tin(II) sulfide (space group Cmc21, orthorhombic), at 4 GPa
functional: HSE
calculated smallest direct gap: 1.034 eV
lab value: SnS (orthorhombic, Pnma) at ambient pressure: smallest direct gap 1.3 eV (bulk)

Ti4NbCo (space group P4/mmm, tetragonal), +4.5% shear strain between [001] and [100]
functional: MACE-MPA-0 (machine-learned potential)
lowest optical phonon at the zone centre (negative if imaginary): 66.34 cm⁻¹

LaYRhPd (space group Amm2)
functional: r²SCAN
volume: 23.0 Å³/atom

W4Mo (space group P-1, triclinic)
functional: BEEF-vdW
volume: 16.1 Å³/atom

Na4Au2PBi (space group Amm2)
functional: PBEsol+D3(BJ)-ATM+SOC
energy of formation: -0.37 eV/atom

scandium orthoniobate (space group C2/m, monoclinic)
functional: r2SCAN+D3(BJ)-ATM
volume: 13.6 Å³/atom

Re3Ga (space group Fm-3m), on the lattice of Mn3Ga
functional: HSE
density of states within about 0.2 eV of the Fermi level: 0.793 states/eV per atom

TaWN (space group P4/nmm)
functional: r²SCAN
phonon-limited resistivity at 300 K: 13.7 μΩ cm

CsBeBr3 (space group C2/m, monoclinic)
functional: GGA-PBEsol
volume: 32.4 Å³/atom

TiNiGe (space group Pnma, orthorhombic), -1.5% biaxial strain in the (001) plane
functional: r2SCAN+rVV10
energy relative to the unstrained cell: 6.027 meV/atom
mean in-plane stress, positive in tension: -4.869 GPa

Cs2NaAlBrF5 (space group I4mm, tetragonal)
functional: GGA-PBEsol
remark: doubtful: the cell and its end members may not have kept one structure
energy of mixing from Cs2NaAlF6 and Cs2NaAlBr6 in the Fm-3m structure: 72.10 meV/atom

Ti6Nb2VZn3 (space group Cmmm, orthorhombic)
functional: HISS
volume: 16.2 Å³/atom